transition state of the gas-phase silylation ScCp3 + SiH4 → Sc(SiH3)Cp2 + CpH, reaction path with 2S+1 = 1 by ωB97X-D3(BJ) -> distance between the Sc and C atoms of the bond being broken 2.59 Å, Mayer bond order for the Sc-C bond being cleaved 0.75, distance between the H and Si atoms of the bond being broken 1.80 Å, Mayer bond order for the H-Si bond being cleaved 0.35, forming Sc–Si bond length 2.81 Å, Mayer bond index for the forming Sc-Si bond 0.52
product complex of the gas-phase ligand exchange ScCp3 + AlH3 → ScHCp2 + AlH2Cp, calculated as a singlet by ωB97X-D3(BJ) -> Sc–C separation for the bond that undergoes scission in the reaction 4.14 Å, MBO of the Sc–C bond that breaks in the reaction 0.00, Al–H separation for the bond that undergoes scission in the reaction 1.71 Å, MBO of the Al–H bond that breaks in the reaction 0.54, r_Sc–H (bond formed during the reaction) 1.97 Å, Mayer bond order (MBO) of the Sc–H bond created during the reaction 0.41